Crystal	Method	Shortest adsorbate-to-substrate C–Ni bond distance [Å]	d_max(C-C) within the adsorbate [Å]	Maximum C-N bond length within the adsorbate [Å]
CH3CH(C)NCHC_ads on nickel (111)	rev-vdW-DF2	1.84	1.54	1.46